Calculated properties

LAK on r2SCAN geometries predicts that an O atom (bonded to 2 In and 1 Zn; to 2 In and 2 Zn without the defect; 3.55 Å from the defect) at an O vacancy (charge +2; the missing O was bonded to 1 In and 2 Zn; nearest metals Zn at 2.2 Å, In at 2.6 Å, Zn at 2.9 Å, Zn at 3.2 Å and In at 3.2 Å) in amorphous In-Ga-Zn-O (In:Ga:Zn = 3:1:2) (remark: such values missed their lab check; a learned potential made the glass; the sign means little, as η is near 1) has a quadrupole coupling C_Q of ¹⁷O of -2.50 MHz.
LDA gives RP-phase Sr3Zr2O7 ((001) film at +2% biaxial strain, space group Cmc21, the ideal Ruddlesden-Popper cell's axes a ≤ b) (remark: the same calculation in PBEsol on the r2SCAN+rVV10 structure missed its lab check) an optical permittivity along a of 4.37, an optical permittivity along b of 4.37 and an optical permittivity along c of 4.31.
HSE06 ΔSCF on r2SCAN+rVV10 geometries gives a C atom (in a molecule with no bond to the surface; bonded to 3 H and N; one of 2 alike) of intact adsorbed HNMe2 on (0001)-oriented crystalline SiO2 (α-quartz) with 9.7 geminal surface hydroxyls per nm² (θ = 0.70 nm⁻²) (remark: its lab check passed, but had no case like this) a core-level C 1s binding energy (from the vacuum level of the adsorbate-free surface, calibrated to one measured line) of 292.40 eV.
harmonic transition-state theory on RPBE//rev-vdW-DF2 gives *CH3CH2CH3 → *CH3CH2CH2 + *H on the Al/Rh-terminated RhAl(110) facet (remark: the reactant is unbound in this method, so this means little) a log10 of the forward rate constant in s⁻¹ (200 °C) of 2.0, a log10 of the forward rate constant in s⁻¹ (300 °C) of 3.8 and a log10 of the forward rate constant in s⁻¹ (400 °C) of 5.0.
transition-state theory on optB88-vdW//r2SCAN+rVV10 gives the reaction O-H* + Ru(EtCp)2 → O-Ru(EtCp)* + EtCpH (Ru(EtCp)2 = bis(ethylcyclopentadienyl)ruthenium) at a full inhibitor layer of acetylacetone (enol) (bound by Hacac + OH* → C5H7O2* + H2O; 3.0 per nm²) on hydroxylated m-ZrO2(-111) with 4.5 × 10¹⁴ bridging OH/cm² (supercell area 1.33 nm², p_gas = 10 Pa) (remark: not checked against measurements; from a constrained structure, not a true saddle; the final products' energy is unknown; with estimated vibrations) a log10 of the net rate per site in s⁻¹, ignoring competing reactions (150 °C) of -56.2, a log10 of the net rate per site in s⁻¹, ignoring competing reactions (250 °C) of -45.9 and a log10 of the net rate per site in s⁻¹, ignoring competing reactions (350 °C) of -38.8.
harmonic free energies on RPBE//rev-vdW-DF2 gives Si-terminated Mo5Si3(110) with an adlayer of NH3 (1.01 nm² surface supercell) (remark: not checked against measurements; rough, and ignores reactions) an equilibrium coverage (200 °C, under 10 Pa of NH3) of 0.0 per nm², an equilibrium coverage (300 °C, under 10 Pa of NH3) of 0.0 per nm² and an equilibrium coverage (400 °C, under 10 Pa of NH3) of 0.0 per nm².
rev-vdW-DF2 gives the reaction Mo(N(CH3)2)4* + H* → Mo(N(CH3)2)3* + HN(CH3)2* on Mo(110) (remark: this method puts whole depositions too far uphill) a reaction energy (each species adsorbed separately) of -0.80 eV.
r2SCAN+rVV10 predicts that polar orthorhombic (Pca21) ZrO2 with N on 3.12% of the anion sites and compensating vacancies on 1.56% of the O sites (monodomain (001) epilayer, biaxial strain ε_∥ = 0%, Zr32O61N2 cell, longest lattice axis as 1, direction of P from the fluorite parent as 3) (remark: not checked against measurements) has a piezoelectric constant d33,f of a clamped film (along its normal) of -3.26 pm/V.